First-principles data

- Al2Ga4PSb5 (#156), gallium-site magnesium (site 4 of 4), 1 in 12: DFT (PBEsol) substitution energy 0.20 eV
- Ni2BaSi (#166): DFT (PBEsol) minimum optical phonon frequency ω_min at the Γ point (imaginary modes negative) 58.16 1/cm
- Ag3RbSe2 (#164): AM05 E_form -0.40 eV per atom
- ZrCu3 (C2/m), neutral B interstitial, 36-atom cell, Cu-rich: r²SCAN+D3(BJ)-ATM formation energy 0.61 eV
- CuAg6Au5 (0 0 1) surface (#71), 6.0 Å film: DFT (PBEsol) work function Φ 4.75 eV
- LaLiGe2 (#62), germanium-site aluminum (4-fold site), 1 in 16: DFT (PBEsol) substitution energy 0.74 eV
- Cd3Se2Te (#43): hybrid DFT (HSE06) calculated max. energy gap near EF 1.405 eV, calculated gap between the highest occupied and lowest unoccupied levels 1.405 eV
- Ti5Rh4Pd (P4/mmm): DFT (LDA) mean density of states in a window of roughly ±0.2 eV centred on EF 1.245 states/eV per atom
- Ir2InGa (P4/mmm): DFT (r2SCAN) a-axis lattice constant 2.989 Å, unit cell dimension c 6.853 Å
- AgSn5Sb4 (I4/mmm): hybrid DFT (HSE06) calculated band gap Eg 0.00 eV
- Mg3RhCu2 (P-3m1), (10-10) surface, 7.6 Å film: DFT (PBEsol) work function Φ 3.74 eV
- CoSmSi3 (#42), neutral cobalt-on-samarium antisite defect, 30-atom cell, from the pure elements: PET-OMat-S (machine-learned potential) formation energy 3.96 eV
- Cu12Sr (#12), neutral copper vacancy (14-fold site), 26-atom cell: DFT (r2SCAN) avg. 1NN radial relaxation around the defect (+ outward, − inward) -0.003 Å, max. displacement of host atoms 0.191 Å
- Mn2WSi (#225): DFT (PBEsol) E_form -0.36 eV per atom
- Hf3Zr2N5 (Cm), neutral N vacancy (site 3 of 5), 30-atom cell: DFT (r2SCAN) avg. 1NN radial relaxation around the defect (+ outward, − inward) 0.102 Å, max. displacement of host atoms 0.143 Å
- Pt2AgSn4 (R-3m), neutral Ag-on-Pt antisite, 28-atom cell, from the pure elements: DFT (PBEsol) formation energy 1.57 eV
- PtCoFe (#107): DFT (PBEsol) net magnetic moment μ 1.56 Bohr magnetons per atom
- Zn2MgS2Te (#156), neutral magnesium-on-zinc antisite defect (next to 1 S and 3 Te), 54-atom cell: DFT (r2SCAN) avg. 1NN radial relaxation around the defect (+ outward, − inward) 0.086 Å, max. displacement of host atoms 0.160 Å
- Pt5Al (P4/mmm), (110) surface, 3.9 Å film: hybrid DFT (HSE06) mean density of states in a window of roughly ±0.2 eV centred on EF 0.510 states/eV per atom
- t-selenium: r²SCAN+D3(BJ) a-axis lattice constant 4.325 Å, unit cell dimension c 5.022 Å [experiment: a = 4.36, c = 4.95 Å (gray (hexagonal))]
- Ti3Ba4O10 (#42), oxygen-site sulfur (site 2 of 4), 1 in 20: DFT (PBEsol) substitution energy 2.22 eV
- Sn3Ge7Si2 (#8), germanium-site arsenic (site 3 of 7), 1 in 21: r²SCAN+rVV10 (remark: doubtful: it includes the strain energy of another functional's geometry) substitution energy 0.49 eV
- GaAg2CaS4 (#121), sulfur-site oxygen, 1 in 16: DFT (PBEsol) mean density of states in a window of roughly ±0.4 eV centred on EF 0.226 states/eV per atom
- CoFeSi (0 1 0) surface (#62), 3.7 Å film: DFT (LDA) work function Φ 4.85 eV
- AuPd2Fe (#123), iron-site aluminum, 1 in 8: DFT (r2SCAN) mean density of states in a window of roughly ±0.4 eV centred on EF 0.561 states/eV per atom, spin polarization near the Fermi level -53.34 %, total spin magnetic moment of the cell 26.46 Bohr magnetons, largest single-site spin moment (m_max) 3.336 Bohr magnetons
- InBa2 (0 1 0) surface (#62), 8.8 Å film: DFT (PBEsol) mean density of states in a window of roughly ±0.2 eV centred on EF 1.159 states/eV per atom
- GaAl3As4 (I-42m), neutral As vacancy, 32-atom cell, from the pure elements: AM05 (remark: doubtful: it includes the strain energy of another functional's geometry) formation energy 3.71 eV
- L10 MnPd (P4/mmm): r²SCAN+rVV10 mean density of states in a window of roughly ±0.4 eV centred on EF 0.324 states/eV per atom, largest single-site spin moment (m_max) 4.245 Bohr magnetons [experiment: MnPd (CuAuI type, P4/mmm): ordered moment 4.4 μB (for Mn, 298 K, neutron diffraction)]
- Zr3Se (1 0 0) surface (#82), 11.0 Å film: DFT (LDA) mean density of states in a window of roughly ±0.2 eV centred on EF 1.127 states/eV per atom
- HfGe2Si3N8 (R-3m), Sn substituting for Si, 1 in 6: MACE-MPA-0 (machine-learned potential) substitution energy 3.27 eV
- TaCo4Ag (F-43m), Cu substituting for Ag, 1 in 4: DFT (PBEsol) mean density of states in a window of roughly ±0.4 eV centred on EF 1.277 states/eV per atom, spin polarization near the Fermi level -45.32 %, largest single-site spin moment (m_max) 0.928 Bohr magnetons
- ReCoSr2O6 (#14): hybrid DFT (HSE06) (remark: not the ground state; doubtful) calculated max. energy gap near EF 0.710 eV, calculated gap between the highest occupied and lowest unoccupied levels 0.710 eV, largest single-site spin moment (m_max) 2.713 Bohr magnetons